{"compound": "non-crystalline Zn2SiO4", "system": "reaction Si-O + H2O → Si-OH + H-O of one molecule with one Si-O bond, attack at Si with 4 O nearest neighbors, breaking a typical 1.62 Å bond to O, which has 1 Si and 2 Zn neighbors and bond angles of 120° and 141° with that bond", "method": "PBE0-D3(BJ) on r²SCAN+rVV10 geometries", "remark": "the same calculation in r2SCAN+rVV10 missed its lab check on reaction energies; a learned potential made the glass; other bonds change too; the search is unsure in glasses with a metal; the attacked bond doesn't fully break", "Δ_rE relative to the infinitely separated molecule and glass, negative if exoergic [eV]": 0.34}
{"compound": "CH3CCN(CH3)CH3* → N(CH3)2* + CH3CC* on Al/Ni-terminated NiAl(110)", "method": "RPBE//rev-vdW-DF2", "remark": "not checked against measurements", "ΔE_rxn (species adsorbed separately) [eV]": 0.07}
{"compound": "a-Si3N4 slab terminated by NH2 (4.3 nm⁻²) and NH (4.3 nm⁻²)", "system": "reaction N-H* + SiHCl3 → N-SiCl3* + H2, lateral cell area: 1.16 nm²", "method": "optB88-vdW//r²SCAN+rVV10", "remark": "not checked against measurements; its edge-sharing tetrahedra may be unusually reactive; one patch of a glass that a learned potential made; other bonds change too; the slab has a lower form", "E(adsorbed products) − E(separated reactants) [eV]": -1.23, "energy of the separated products relative to the separated reactants [eV]": -1.11, "desorption energy of the gaseous by-product [eV]": 0.12}
{"compound": "reaction Me-amd* + HI* → HMe-amd* + I* on Ru(0001)", "system": "HMe-amd: N,N'-dimethylacetamidine, Me-amd: N,N'-dimethylacetamidinate", "method": "rev-vdW-DF2", "remark": "not checked against measurements", "ΔE_rxn (species adsorbed separately) [eV]": -2.07}
{"compound": "the reaction CH3CHCH2* → CH3CHCH* + H* on Cu(111)", "method": "rev-vdW-DF2", "remark": "not checked against measurements", "ΔE_rxn (species adsorbed separately) [eV]": 0.57}
{"compound": "unpassivated clean GaSb(110) surface", "system": "reaction Bi (adatom) + Sb (top layer) → Bi (top layer) + Sb (adatom) (an adatom's exchange into the top layer), 1.58 nm² slab cell", "method": "r²SCAN+rVV10", "remark": "not checked against measurements", "ΔE_rxn [eV]": 0.25}
{"compound": "Al(CH3)2* + TiCl4* ⟶ Al(CH3)2Cl* + TiCl3* step at the Al-terminated γ-TiAl (110) slab", "method": "r²SCAN+rVV10//rev-vdW-DF2", "remark": "this method puts whole depositions too far uphill; the energy of spin polarization is rev-vdW-DF2's; the slab's lower magnetic state isn't used", "ΔE_rxn (species adsorbed separately) [eV]": 0.07}
{"compound": "amorphous SiO2 with 4.1 OH per nm²", "system": "reaction [C6H4N3]* + HfCl4 → Cl* + [C6H4N3]HfCl3 at a full inhibitor layer of benzotriazole (bound by benzotriazole + OH* → C6H4N3* + H2O; 2.1 per nm²), less one molecule per cell,, 1.45 nm² cell", "method": "optB88-vdW//r²SCAN+rVV10", "remark": "not checked against measurements; one patch of a glass that a learned potential made; the reference layer relaxed to a lower form; the slab has a lower form", "E(adsorbed products) − E(separated reactants) [eV]": -0.14, "energy of the separated products relative to the separated reactants [eV]": 0.86}
{"compound": "reaction Mo((CH3)3CN)2(N(CH3)2)* → Mo((CH3)3CN)2* + N(CH3)2* on Si-terminated hexagonal MoSi2(10-11)", "method": "r²SCAN+rVV10//rev-vdW-DF2", "remark": "this method puts whole depositions too far uphill", "ΔE_rxn (species adsorbed separately) [eV]": -0.62}
{"compound": "Al(CH3)F* → AlF* + CH3* on Al/Co-terminated CoAl(110)", "method": "rev-vdW-DF2", "remark": "this method puts whole depositions too far uphill", "ΔE_rxn (species adsorbed separately) [eV]": -0.30}
{"compound": "amorphous organosilicate dielectric (SiCOH) with a CH2 bridge fraction of 0.25 (model composition Si32C16O48H32)", "system": "reaction Si-O + HF → Si-F + H-O of one molecule with one Si-O bond, one representative site, d(Si–O) = 1.63 Å, ∠Si–O–Si = 144°, attacked Si bound to 4 O, leaving O to 2 Si", "method": "rev-vdW-DF2 on r²SCAN+rVV10 geometries", "remark": "the same calculation in r2SCAN+rVV10 missed its lab check on reaction energies; the glass is a bond-switching model", "Δ_rE relative to the infinitely separated molecule and glass, negative if exoergic [eV]": 0.55}
{"compound": "clean (110) surface of molybdenum", "system": "reaction MoOF4 → MoOF3* + F*, lateral cell area: 1.12 nm²", "method": "r²SCAN+rVV10", "remark": "not checked against measurements", "ΔE_rxn (separated reactants → adsorbed products, surface annealed) [eV]": -4.78}